Simulation summary

r2SCAN meta-GGA predicts that tetragonal Mg-Ir compound Mg$_2$Ir (I4/mmm) has a crystal density of 8.07 g/cm^3, an E$_{hull}$ (compound itself excluded from the hull) of 16 meV/atom, an E$_{coh}$ of 3.87 eV/atom and an electronic density of states at the Fermi level N(E$_F$) of 0.29 per eV per atom.
the study of a defect (r2SCAN, against HSE06's band edges) gives B on Si's site in BeZnSi2As4 (I-4) a dopant formation energy at mid-gap of 0.51 eV.
r2SCAN+U predicts that Sr4Ti5Si4O22 (C2/m) has a crystal density of 4.10 g/cm^3 and an E$_{hull}$ (compound itself excluded from the hull) of -6 meV/atom.
r2SCAN meta-GGA gives monoclinic rubidium ozonide (P2$_1$) a magnetization M of 0.00 μB per atom.